DFT results

Calculations on Bi2Sr6PS (P2_1/c) with r²SCAN+rVV10 yield a states at Fermi level with spin-orbit coupling of 0.31 per eV per atom.
With r²SCAN shifted to the HSE06 gap, we obtain for AgLaOTe (P4/nmm) a refractive index at long wavelengths of 2.72, an electronic permittivity of 7.39, a refractive index at 589 nm of 2.99, a birefringence at long wavelengths of 0.059, a birefringence at 589 nm of 0.047 and an onset of direct absorption at 1 per μm of 2.46 eV.
With r²SCAN+rVV10, we obtain for NH4B5O6(OH)4·2H2O (Aea2) a mean electron effective mass of 0.60 electron masses.
With r²SCAN+rVV10, we obtain for UBi2Rb2Se6 (C2/m) a volume of 33.8 Å³ per atom.
With r2SCAN, we obtain for InDy2Ge2 (P4/mbm) a reflectance (450 nm) of 53 %, a reflectance (550 nm) of 50 %, a reflectance (633 nm) of 59 % and a reflectance (650 nm) of 59 %.
Calculations on InRu3Zr2 (P4/mmm) with r2SCAN yield an electrons per atom (filled shells, Zr 4d) of 2.9, a band centre from the Fermi level (filled shells, Zr 4d) of -2.52 eV, an electrons per atom (filled shells, Ru 4d) of 7.4, a band centre from the Fermi level (filled shells, Ru 4d) of -2.09 eV, an electrons per atom (filled shells, In 5s) of 1.0 and a band centre from the Fermi level (filled shells, In 5s) of -6.36 eV.
Calculations on ThCs4O4 (C2/m) with r²SCAN+rVV10 yield a mean Bader charge (Cs) of 0.75 e, a mean Bader charge (Th) of 2.63 e and a mean Bader charge (O) of -1.41 e.
Calculations on C10H12ClF6N4OPPtS (P-1) with r²SCAN+rVV10 yield a mean Bader charge (S) of 1.38 e, a mean Bader charge (Cl) of -0.51 e and a mean Bader charge (F) of -0.83 e.
With HSE06, we obtain for PuPbK2S4 (P2/m) a calculated least direct gap of 1.22 eV.
With r2SCAN, we obtain for Au4Yb (I4/m) a sizes of spin moments (with spin-orbit coupling, Yb) of 0.21 μB.
Calculations on Ir2CaBaN2 (P-4m2) with r2SCAN yield an interband ε2 (0.5 eV) of 18, an interband ε2 (0.75 eV) of 22, an interband ε2 (1 eV) of 15, an interband ε2 (1.25 eV) of 12, an interband ε2 (1.5 eV) of 8.5 and an interband ε2 (2 eV) of 4.1.
With r2SCAN, we obtain for Ag2Pd3Y2 (C2/m) an interband ε2 (0.5 eV) of 49, an interband ε2 (0.75 eV) of 41, an interband ε2 (1 eV) of 26, an interband ε2 (1.25 eV) of 18, an interband ε2 (1.5 eV) of 15 and an interband ε2 (2 eV) of 12.